Calculations on a 2D sheet of CdInAlS4 (two layers, turned 180°, S over S) with DFT (LDA) (remark: doubtful) yield an electron affinity χ of 4.41 eV.
With DFT (LDA), we obtain for a 2D sheet of tungsten disulphide (two layers, parallel, S over S) an electron affinity χ of 4.08 eV.
With PBE+D3(BJ), we obtain for a 2D sheet of GeScSbSe4 (two layers, turned 180°, Se over Se) (remark: doubtful) an electron affinity χ of 4.85 eV.
With hybrid DFT (HSE06), we obtain for a 2D sheet of tin(IV) sulfide (two layers, parallel, S over a deeper S) an electron affinity χ of 4.97 eV.
With DFT (LDA), we obtain for a 2D sheet of GST124 (remark: doubtful) an electron affinity χ of 4.43 eV.
With HSE06@PBE, we obtain for a 2D sheet of calcium chloride (two layers, parallel, Cl over Ca) an electron affinity χ of 1.77 eV.
Calculations on a sheet of InGaSe2 with PBE+D3 (remark: doubtful) yield an electron affinity χ of 4.24 eV.
With hybrid DFT (HSE06), we obtain for a sheet of MoTe2 (two layers, turned 180°, Te over Te) an electron affinity χ of 3.60 eV.
With r²SCAN+D4, we obtain for a 2D sheet of Al2SeS an electron affinity χ of 3.92 eV.
With r²SCAN+D3(BJ), we obtain for a 2D sheet of InGaSSe (two layers, turned 180°, S over Se) (remark: doubtful) an electron affinity χ of 3.85 eV.
Calculations on a 2D sheet of molybdenum disulphide (two layers, turned 180°, S over S) with vdW-DF-cx yield an electron affinity χ of 4.16 eV.
Calculations on a 2D sheet of Sb2Se2Te (two layers, turned 180°, Se over Te) with SCAN yield an electron affinity χ of 4.73 eV.